Simulation summary

Compound	Space group	Theory	Remark	Theoretical band gap [eV]	experiment
Sc3Mg	Immm	r²SCAN	-	0.00	-
Mg₂MoO₄(SeO₃)	P2₁	HSE	-	5.33	-
NASICON NaSn₂(PO₄)₃	R-3c	HSE	-	5.36	-
RbNp(AsO4)2	R-3	HSE	-	3.27	-
BiCrBO5	C2/c	HSE	-	0.55	-
TbRu2P2	I4/mmm	r²SCAN	4f levels left out	0.00	-
BiMgO₃	P2₁/c	GW (G0W0@r2SCAN)	-	2.64	-
Hf₂As₂TeS	Imm2	HSE	-	0.00	-
Tl₄Ho₃PuS₈	R-3m	r2SCAN+rVV10	4f levels left out	0.94	-
zirconium oxide (ZrO₂)	Pnma	HSE	-	5.12	ZrO2 (phase not stated): band gap = 5.8 eV (indirect)
C14H14FeO7	P21	r2SCAN+rVV10	-	3.52	-
PtGeSe4	C2/m	GW (G0W0@r2SCAN)	-	1.12	-
CrOSe	C2/m	r²SCAN	-	1.21	-
Fr₃As₂Br₉	P-3m1	HSE	-	2.61	-
Rb3Bi2SbTe6	C2/m	HSE	-	1.37	-
MgSc₂Se₃	Immm	HSE	-	0.00	-